Calculated properties

With r2SCAN ΔSCF, we obtain for the nearest metal to an H on metal at an O vacancy holding two H (charge 0) in reduced-density amorphous InGaZnO₄ (ρ = 5.24 g cm⁻³) (remark: not checked against measurements; a learned potential made the glass; some sites include a lasting rearrangement of the glass) a site-averaged Ga 2p CLS (8 Ga sites, site BE minus mean Ga BE in the defect-free film) of 0.12 eV, a min. ΔBE(Ga 2p) (8 Ga sites, vs. mean Ga BE of the defect-free film) of -0.09 eV, a ΔBE(Ga 2p) relative to the Ga mean in the defect-free film (max of 8 Ga sites) of 0.28 eV and a 1-standard-deviation spread of the Ga 2p XPS chemical shift over the 8 sites at which that atom is gallium of 0.15 eV.

Calculations on phosphorus at the oxygen position in monoclinic Ga₂O₃ (charge -1, on the O site with 3 Ga at 1.84 to 1.94 Å, atom: Ga with 3 O at 1.85 to 1.88 Å and 1 P at 2.19 Å, 2.2 Å from the defect) with HSE06 ΔSCF on r2SCAN geometries (remark: such values missed their lab check, which had only other elements) yield a Ga 2p binding energy shift with respect to the corresponding site in the pristine bulk of -0.78 eV and a Ga 2p core-level shift with respect to the site-averaged pristine bulk value of -0.74 eV.